Calculated properties

- pristine (100) surface of TiN, reaction [C5H7O2]* + Zr(NMe2)4 → NMe2* + [C5H7O2]Zr(NMe2)3* (Zr(NMe2)4 = tetrakis(dimethylamido)zirconium) at a full inhibitor layer of acetylacetone (enol) (bound by Hacac → C5H7O2* + ½ H2; 3.4 per nm²), less one molecule per cell,, 1.78 nm² cell: rev-vdW-DF2//r2SCAN+rVV10 (remark: not checked against measurements; the top may be a constrained point on the way into the layer) E_TS − E(separated reactants) 1.27 eV
- amorphous WO3 with 4.1 OH per nm² (a model of tungsten's native oxide), carrying the product of O-H* + Ru(EtCp)(dmpd) → O-Ru(EtCp)* + Hdmpd, reaction Ru(EtCp)* + H2 → RuH(EtCp)* + H* (with that H on an atom that held the fragment), 1.46 nm² cell: r2SCAN+rVV10 (remark: not checked against measurements; one patch of a glass that a learned potential made; the precursor's own reaction is doubtful; the reference surface relaxed to a lower form) E_TS − E(separated reactants) 0.84 eV, ΔE_rxn (separated reactants → adsorbed products) 0.18 eV